Computed values

Within HSE, the KNa$_2$O$_4$V(100) surface (space group #121) (slab thickness = 5.7 Å) is found to have a mean distance to the nearest neighbour of 1.945 Å, a distance between the film's outermost nuclei of 4.454 Å and a shortest distance between two atoms of 1.676 Å.

The (100) surface of Ta2WB2 (space group P4/mbm) (18.2 Å film) was studied in r²SCAN, where its mean distance to the nearest neighbour equals 2.197 Å, its distance between the film's outermost nuclei equals 17.07 Å and its shortest distance between two atoms equals 1.806 Å.

Within HSE, a (110)-oriented surface of dialuminum triselenide (Al$_2$Se$_3$) (space group #44) (slab thickness = 10.9 Å) is found to have a mean distance to the nearest neighbour of 2.328 Å, a distance between the film's outermost nuclei of 9.833 Å and a shortest distance between two atoms of 2.272 Å.

Within GGA-PBEsol, the (100) surface of BaUTe4 (space group C2/m) (12.3 Å film) is found to have a mean distance to the nearest neighbour of 3.055 Å, a distance between the film's outermost nuclei of 10.04 Å and a shortest distance between two atoms of 2.844 Å.